Computed values

formula & space group & theory & remark & magnetization M [μ_B/atom] \\
\hline
tetragonal SrCoSi & P4/nmm, no. 129 & r2SCAN & - & 0.00 \\
cubic CaPd2Ga & Fm-3m, no. 225 & r2SCAN & - & 0.00 \\
cubic LiTcO4 & F-43m, no. 216 & r2SCAN & - & 0.00 \\
cubic TiFe4Si3 & Im-3m, no. 229 & r2SCAN & - & 0.00 \\
cubic LiAg3O4 & Pm-3n, no. 223 & r2SCAN & - & 0.00 \\
tetragonal K4IrCuSn9 & I4mm, no. 107 & r2SCAN+rVV10 & - & 0.00 \\
Na2PtO2 & Immm & r2SCAN & - & 0.00 \\
tetragonal RbHf6Si6Sb4Te2 & I4/mmm, no. 139 & r2SCAN+rVV10 & - & 0.00 \\
cubic RuOsSi2 & Fm-3m, no. 225 & r2SCAN & - & 0.00 \\
tetragonal Mg9PtSi10P20 & I-4, no. 82 & r2SCAN & - & 0.00 \\
orthorhombic HfTiO4 & P21212, no. 18 & HSE06 & - & 0.00 \\
scheelite-type YVO4 & I41/a & r2SCAN & - & 0.00 \\
tetragonal CsGe8Nb32Te32 & P4/m, no. 83 & r2SCAN+rVV10 & - & 0.00 \\
trigonal Hf3AsN3 & P-31m, no. 162 & r2SCAN & - & 0.00 \\
monoclinic YCu3Al2O6 & C2/m, no. 12 & r2SCAN & - & 0.00 \\
tetragonal CsK7Si8 & P4122, no. 91 & r2SCAN+rVV10 & - & 0.00 \\
Nb8RuRh7Ge8 & F-43m & r2SCAN & - & 0.00 \\
monoclinic GaIrTe4 & P2/m, no. 10 & r2SCAN+D4 & - & 0.00 \\
KPtGa6 & P4/mmm & r2SCAN+rVV10 & - & 0.00 \\
M'-fergusonite HoTaO4 & - & r2SCAN & 4f moments left out & 0.00 \\
CsBe2Al2SbTe4 & C222 & HSE06+D3 & - & 0.00 \\
δ′-SrSiO3 & P21/c, no. 14 & r2SCAN & - & 0.00 \\
orthorhombic CuInTe2 & Pmc21, no. 26 & r2SCAN+rVV10 & - & 0.00 \\
HfZr2N2S & P63/mmc & r2SCAN & - & 0.00 \\
triclinic ReC12As3N12F32 & P1, no. 1 & r2SCAN & the magnetic order is undecided & 0.03 \\
monoclinic Rb2VSe3 & C2/m, no. 12 & r2SCAN & - & 0.00 \\
monoclinic GaP6N11 & Cm, no. 8 & r2SCAN+rVV10 & - & 0.00 \\
Ag2S & P43212 & r2SCAN & - & 0.00 \\
Sr7LaIr4Ta4O24 & R3 & r2SCAN & - & 0.00 \\
triclinic GdAg4Cu4In3Ga4TeSe15 & P1, no. 1 & r2SCAN+rVV10 & the magnetic order is undecided & 0.22 \\
rhombohedral BiSe & R3m, no. 160 & r2SCAN+D4 & - & 0.00 \\
rhombohedral Rb2Si3O7 & R-3m, no. 166 & r2SCAN & - & 0.00 \\